Calculated properties

## Ag5VS4F2 (space group Amm2), electrons
HSE06 + SOC results
absolute Seebeck coefficient S(T = 600 K) at doping level N = 1e+18 cm⁻³: -632 μV/K
absolute Seebeck coefficient S(T = 600 K) at doping level N = 1e+19 cm⁻³: -434 μV/K
absolute Seebeck coefficient S(T = 600 K) at doping level N = 1e+20 cm⁻³: -242 μV/K
absolute Seebeck coefficient S(T = 600 K) at doping level N = 1e+21 cm⁻³: -80 μV/K

## TaW7 (space group Im-3m)
r2SCAN results
plasma frequency: 7.0 eV
rms electron speed at E_F: 0.94 ×10⁶ m/s
total density of states at E_F (spin up + spin down): 0.34 per eV per atom
total e–ph coupling constant: 0.20
λ_tr: 0.20
λ_tr-weighted median phonon energy: 21 meV

## Ba2ZnN2 (space group I4/mmm), at 300 K
r2SCAN results
Λ_median of heat-carrying phonons: 8.0 nm
median phonon group velocity (heat-carrying modes): 2.2 km s⁻¹
median relaxation time τ of the heat carriers: 4.1 ps

## Li3TaO4 (lithium orthotantalate) (space group P2/c, #13), hole-type charge carriers
r2SCAN + SOC results
(PF/τ)_max (300 K): 16 ×10¹⁰ W/(m K² s)
(PF/τ)_max (600 K): 28 ×10¹⁰ W/(m K² s)
(PF/τ)_max (900 K): 32 ×10¹⁰ W/(m K² s)